Calculations on cubic Sr2FeH6 [Fm-3m] with GW (G₀W₀@PBE) yield a calculated smallest direct gap of 2.444 eV.
With GGA-PBE, we obtain for Cs2AgBiCl6 [P4/mmm] (at 6 GPa) a density of states within about 0.2 eV of the Fermi level of 0.112 states/eV per atom.
Calculations on orthorhombic TiTaRuCo5 [Pmm2] (biaxially strained by +2% in the (100) plane) with r2SCAN meta-GGA yield a volume of 12.1 Å³ per atom.
With GGA-PBEsol, we obtain for rhombohedral Cr2FeCoO6 [R3] (biaxially strained by +0.5% in the (11-20) plane) a lattice constant a of 4.910 Å, a lattice constant c of 13.53 Å, a density of 5.580 g/cm³, a mean distance to the nearest neighbour of 1.917 Å, a shortest distance from Co to its first shell of neighbours of 1.945 Å and a longest distance from Co to its first shell of neighbours of 2.004 Å.
Calculations on hexagonal TaWS4 [P-6m2] (+3% biaxial strain in (0001), no Poisson relaxation) with r2SCAN+D3(BJ) yield a mean distance to the nearest neighbour of 2.460 Å, a shortest distance from S to its first shell of neighbours of 2.447 Å and a longest distance from S to its first shell of neighbours of 2.473 Å.
With r2SCAN meta-GGA, we obtain for Ba3ZnMnO6 [R-3c] a largest spin moment on one atom of 2.910 μB.
Calculations on orthorhombic Na4AgF3Br2 [Immm] (uniaxial strain ∥ [010]: -1%) with GGA-PBEsol yield an energy relative to the unstrained cell of 0.266 meV/atom and a uniaxial stress, positive in tension of -0.474 GPa.
With DFT-LDA, we obtain for a sheet of ZrSeTe (on the lattice of TiSeTe) a density of states within about 0.2 eV of the Fermi level of 0.374 states/eV per atom.
With HSE06 hybrid DFT, we obtain for cubic perovskite potassium manganese fluoride [Pm-3m] a calculated band gap of 5.11 eV.
Calculations on orthorhombic Ge2ZrO6 [Immm] with r2SCAN meta-GGA yield a density of 6.132 g/cm³, a mean distance to the nearest neighbour of 1.935 Å, a lattice constant a of 3.904 Å, a lattice constant b of 4.929 Å, a lattice constant c of 9.357 Å and a mean distance from the Ge site to its 8 nearest neighbours of 2.116 Å.
Calculations on monoclinic CrFe3V4O16 [C2] with r2SCAN meta-GGA yield a calculated gap between filled and empty bands at the mesh's k-points, which can be wider than the band gap (0 if under 0.1 eV) of 1.22 eV.
Calculations on orthorhombic GeSi2O6 [C222] (under uniaxial strain of +1.5% in the [010] direction, other dimensions fixed) with GGA-PBEsol (remark: doubtful) yield a hole mass (harmonic mean over directions) of 3.089 m_e.
With PBE+U, we obtain for hexagonal LiGd2Si3 [P6/mmm] an energy of formation of -0.60 eV per atom.
Calculations on CuAu-ordered In0.5Ga0.5P with HSE06 hybrid DFT yield a calculated band gap of 1.70 eV. Experiment gives In0.5Ga0.5P (alloy, F-43m) a band gap of 1.9 eV (298 K, direct, random alloy (disordered Ga/In)).
With r2SCAN meta-GGA, we obtain for tetragonal CSi3 [P-4m2] a density of states at the Fermi level of 0.072 states/eV per atom.
With Tersoff (force field), we obtain for Ge2Si [I-4m2] (+1% biaxial strain in the (001) plane) an energy relative to the unstrained cell of 2.043 meV/atom and a mean in-plane stress, positive in tension of 1.492 GPa.